DFT results

compound	space group	case	method	remark	result	measured
Al6PAs5	P3m1	-	DFT (PBEsol)	without LO-TO splitting	top optical phonon 436 cm-1	-
Sn3Ag12Sb	Pmm2	+1.5% uniaxial strain along [100]	MS2	-	density of states within about 0.4 eV of the Fermi level 0.251 states/eV per atom	-
Mn2TeSe	R-3m	-	DFT-LDA	-	net moment 0.00 μB/atom	-
Ge2BiGaSe5	P3m1	-	r2SCAN+rVV10	-	energy of formation -0.31 eV/atom	-
W3CP2	R32	on the lattice of Ta3CP2	DFT (PBEsol)	-	density of states within about 0.2 eV of the Fermi level 0.458 states/eV per atom; shear modulus (Hill average) 118.8 GPa; Young's modulus (Hill average) 296.1 GPa; elastic constant C11 314.2 GPa; elastic constant C12 109.4 GPa; elastic constant C13 125.6 GPa	-
SnS2 (tin disulfide)	Pa-3	-	PET-OMat-S (machine-learned potential)	-	bulk modulus 71 GPa	SnS2 (berndtite, P-3m1): bulk modulus 29 GPa (single crystal, isothermal, linear P-V fit to 5 GPa, static compression)
Sn8AuSb	C222	at 8 GPa	r2SCAN meta-GGA	-	density of states within about 0.2 eV of the Fermi level 0.461 states/eV per atom	-
ZnHF	F-43m	-	DFT (PBE)	-	energy of formation -0.76 eV/atom	-
MgZnSi2N4	P21	-0.75% biaxial strain in the (001) plane	PBEsol+D3	-	calculated smallest direct gap 4.197 eV	-
Ti2AgInO6	I-42m	-	DFT-LDA	-	hole mass (harmonic mean over directions) 2.078 m_e	-
BaSrTi2O6	Fm-3m	-0.75% biaxial strain in the (001) plane	DFT (PBEsol)	-	energy relative to the unstrained cell 1.682 meV/atom; mean in-plane stress, positive in tension -2.882 GPa	-
ScTaO4 (scandium tantalate)	Cmmm	-1.6% biaxial strain in the (001) plane	DFT (PBEsol)	-	longest distance from Sc to its first shell of neighbours 2.107 Å; strain normal to the (001) plane 1.005 %	-
VMn3O4F3	R3	-	PBE+U	-	lattice constant a 14.71 Å; lattice constant c 3.714 Å	-
ZnCdO2	P3m1	+2% biaxial strain in the (0001) plane, other dimensions held	PET-OMat-S (machine-learned potential)	without LO-TO splitting	top optical phonon 482 cm-1	-
GeSi3	Cm	+1% uniaxial strain along [001]	GFN1-xTB (tight binding)	doubtful: the gap is so narrow that the bands may be inverted	hole mass (harmonic mean over directions) 0.403 m_e	-
PbScPI2	P-6m2	-	rVV10	-	mean electron mass 0.87 m_e	-
AlInSe2Te	Cm	+1.5% uniaxial strain along [100]	PBE+D3(BJ)	-	lattice constant a 6.929 Å; lattice constant b 3.861 Å; lattice constant c 9.594 Å; density 5.530 g/cm³; mean distance to the nearest neighbour 2.623 Å; shortest distance from Te to its first shell of neighbours 2.809 Å	-
TiHfGeSi3	C2	-2.4% biaxial strain in the (010) plane	DFT (PBE)	-	volume 15.1 Å³/atom	-
MnLi2O2F	Cc	+2% biaxial strain in the (001) plane	DFT (PBEsol)	-	longest distance from O to its first shell of neighbours 2.311 Å; strain normal to the (001) plane -0.931 %	-
Al4ZnMgO8	F-43m	+1.5% biaxial strain in the (001) plane	DFT (PBE)	-	density 3.911 g/cm³; mean distance to the nearest neighbour 1.931 Å; shortest distance from O to its first shell of neighbours 1.921 Å; longest distance from O to its first shell of neighbours 1.984 Å; strain normal to the (001) plane -1.631 %	-
AgAuCu2	Pmm2	+1% biaxial strain in the (001) plane	DFT (PBEsol)	-	lattice constant a 2.778 Å; lattice constant b 4.375 Å; lattice constant c 4.770 Å; density 12.37 g/cm³; mean distance to the nearest neighbour 2.705 Å; shortest distance from Ag to its first shell of neighbours 2.712 Å	-
AlCu	Pm-3m	-	DFT-LDA	-	density of states within about 0.2 eV of the Fermi level 0.324 states/eV per atom; mean Fermi velocity 9.083 10⁵ m/s	-
Pt2TiCu9	P4/mmm	on the lattice of Pt2NiCu9	DFT (PBEsol)	-	calculated band gap 0.00 eV	-
Pb2GeSi5	Cmm2	+1.6% uniaxial strain along [001], other dimensions held	DFT (PBE)	-	energy relative to the unstrained cell 1.839 meV/atom; uniaxial stress, positive in tension 1.456 GPa	-
monoclinic cesium dihydrogen phosphate	P21/m	-0.75% biaxial strain in the (001) plane	DFT (PBE)	-	longest distance from O to its first shell of neighbours 1.517 Å; strain normal to the (001) plane 0.657 %	-
W3MoSe6Te2	Pmm2	+2% uniaxial strain along [001], other dimensions held	DFT (PBEsol)	doubtful	hole mass (harmonic mean over directions) 0.975 m_e	-
PbCsBr2I	Amm2	-1.5% uniaxial strain along [100]	DFT (PBE)	-	hole mass (harmonic mean over directions) 0.199 m_e	-
SnZn4GeSi2N8	P1	-1% uniaxial strain along [100]	DFT (PBE)	-	volume 11.6 Å³/atom	-
NiAgCaP2	I-4m2	-	DFT (PBEsol)	-	lattice constant a 4.034 Å; lattice constant c 9.802 Å; density 5.593 g/cm³; mean distance to the nearest neighbour 2.468 Å	-
hexagonal sodium phosphide	-	-	HSEsol	-	calculated smallest direct gap 1.073 eV	-
ZnMgO2	Pmn21	-1.6% uniaxial strain along [001]	DFT (PBE)	-	lowest optical phonon at the zone centre (negative if imaginary) 76.80 cm⁻¹	-
SnSi2O6	C222	at 5 GPa	DFT (PBE)	-	longest distance from Sn to its first shell of neighbours 1.933 Å; change in volume -6.113 %	-